DFT results

According to PBEsol, Na₂MnSnSe₄ [I4̄] (+1.2% uniaxial strain along [001]) has a magnetic moment of 0.00 μB/atom.
At the PET-OMat-S (machine-learned potential) level, Fe4Pd4Ni5 [I4/m] shows an elastic constant C44 of 99.61 GPa, a Poisson's ratio (Hill average) of 0.337, a longitudinal speed of sound in a polycrystal of 5.145 km/s, a transverse speed of sound in a polycrystal of 2.549 km/s and an elastic Debye temperature of 365.3 K.